Calculated properties

| Formula | Symmetry | System | Functional | Remark | Result |
|---|---|---|---|---|---|
| In2AsPS6 | Imm2 | - | DFT (LDA) | - | mean electron effective mass 0.59 electron masses |
| Ba₃Al₂GeSi | - | (100)-oriented film, ca. 11 Å thick, in the ordered crystal's own setting, outermost Al sites occupied by Mg | DFT-r2SCAN | - | density of states within about 0.2 eV of the Fermi level 0.673 states/eV per atom |
| TlSbO₄ | Cmmm, orthorhombic | (100) slab, 3.4 Å thick layer | DFT-r2SCAN | - | work function 6.37 eV |
| Al₆NP₄As | Pm, monoclinic | neutral Al vacancy defect (site 2 of 6), 24-atom host supercell, chemical potentials taken from the elemental phases | DFT-PBEsol | - | formation energy 3.75 eV |
| InGa2AlO6 | C2/c | (100) surface, 9.3 Å film | DFT-r2SCAN | - | electron affinity 4.36 eV |
| Mg₄In₃Ga₂ | C2/m, monoclinic | neutral In-on-Mg antisite defect (next to 1 Ga, 7 In and 4 Mg), 36-atom host supercell, chemical potentials taken from the elemental phases | r²SCAN+SOC | doubtful: it includes the strain energy of another functional's geometry | formation energy 0.32 eV |
| Zr₆GaBi | Pm3̄, cubic | Hg substituting for Ga, 1 out of 4 | DFT-r2SCAN | - | lattice constant a 5.611 Å; mean distance from the doped site to its 12 nearest neighbours 3.175 Å; change in volume per atom 0.604 % |
| Hf2TiN3 | P21/m | S substituting for N (next to 5 Hf and 1 Ti), 1 in 12 | DFT-r2SCAN | - | density of states within about 0.4 eV of the Fermi level 0.350 states/eV per atom |
| VNCl₄ | P1̄, triclinic | neutral N vacancy defect, 36-atom host supercell, chemical potentials taken from the elemental phases | rVV10 | - | formation energy -1.36 eV |
| Ru₂AlSi | P4/mmm, tetragonal | (110) slab, 6.2 Å thick layer | DFT (LDA) | - | computed band gap 0.00 eV |
| Ga₁₅Al₉Se₁₂PS₁₁ | P31m, trigonal | - | PBEsol+D3(BJ) | doubtful | largest spin moment on one atom 0.017 μB |
| Li₂ReBr₆ | P3̄1m, trigonal | - | DFT-HSE06 | not the ground state; doubtful | hole mass (harmonic mean over directions) 1.354 m_e |